{"compound": "Ni2Al6O11", "space_group": "P-3", "method": "r²SCAN+U", "ρ_calc [g/cm^3]": 4.58, "decomposition energy (negative if stable) [meV per atom]": 50}
{"compound": "Ta2NbO8", "space_group": "C2/m", "method": "DFT (r2SCAN)", "ρ_calc [g/cm^3]": 6.61, "decomposition energy (negative if stable) [meV per atom]": 44, "atomisation energy per atom [eV atom⁻¹]": 6.94}
{"compound": "BaMn2Sb2(001) surface", "space_group": "I4/mmm", "method": "DFT (r2SCAN)", "surface energy σ [J m-2]": 0.5}
{"compound": "Y3ThFe6Rh2Ge8", "space_group": "Cm", "method": "DFT (r2SCAN)", "formation enthalpy [eV atom⁻¹]": -0.5}
{"compound": "tetragonal InTe", "space_group": "I4/mcm", "system": "(110) surface", "method": "r²SCAN+rVV10", "ionization potential (IP) [eV]": 4.2}
{"compound": "SrTeF6", "space_group": "I-4", "method": "DFT (r2SCAN)", "magnetization M [μ_B/atom]": 0.0}
{"compound": "CrV3O6", "space_group": "P1", "system": "double counting: fixed, bands: r2scan, kelvin: 600", "method": "r²SCAN+DMFT at 600 K with a fixed double counting, paramagnetic", "band gap of the paramagnetic state from DMFT [eV]": 0.0, "largest long-lived local moment of the paramagnet along a single axis from dynamical mean-field theory [Bohr magnetons]": 2.83, "largest DMFT instantaneous on-site magnetic moment (z component) [Bohr magnetons]": 3.01}
{"compound": "MnFe2Pt", "space_group": "P4/mmm", "method": "DFT (r2SCAN)", "average volume per atom [Å^3/atom]": 14}
{"compound": "Y4SbO4I", "space_group": "C2/m", "method": "DFT (r2SCAN)", "magnetization M [μ_B/atom]": 0.0}
{"compound": "U3Si", "space_group": "I4/mmm", "system": "element: U", "method": "r²SCAN, harmonic", "1D u_rms(U) at 298 K (r2SCAN) [angstrom]": 0.069}
{"compound": "BeTiSe3", "space_group": "Cmcm", "method": "r²SCAN+rVV10", "average volume per atom [Å^3/atom]": 22}
{"compound": "MgWMo2Se6", "space_group": "P1", "method": "r²SCAN+rVV10", "largest local moment [Bohr magnetons]": 0.80, "μ_0M_s [T]": 0.00, "energy of the lowest non-ferromagnetic order relative to the ferromagnetic state [meV per magnetic atom]": -30}
{"compound": "CaIn2O2", "space_group": "P-3m1", "method": "DFT (r2SCAN)", "average volume per atom [Å^3/atom]": 19}
{"compound": "Co3Ni", "space_group": "Fm-3m", "method": "DFT (r2SCAN)", "shear modulus [GPa]": 64, "Young modulus [GPa]": 173}
{"compound": "Li10Fe6V(PO4)8", "space_group": "P1", "method": "r²SCAN+U", "average volume per atom [Å^3/atom]": 10}
{"compound": "LiLaGe", "space_group": "F-43m", "system": "spin-restricted", "method": "DFT (r2SCAN)", "ρ_calc [g/cm^3]": 5.16, "atomisation energy per atom [eV atom⁻¹]": 3.70, "total DOS at the Fermi energy [per eV per atom]": 0.078}